Computed values

DFT (r2SCAN) run on N3 Th2 Zr2 (C2/m) finished: E_form = -1.54 eV/atom
DFT (r2SCAN) run on Fe3 Ta4 (P6/mmm) finished: E_form = -0.07 eV/atom